Simulation summary

compound & symmetry & method & mean Bader charge (Mg) [e] & mean Bader charge (Ta) [e] & mean Bader charge (Ru) [e] \\
\hline
MgTa3Ru4 & I4/mmm & r²SCAN & 1.60 & 1.23 & -1.32 \\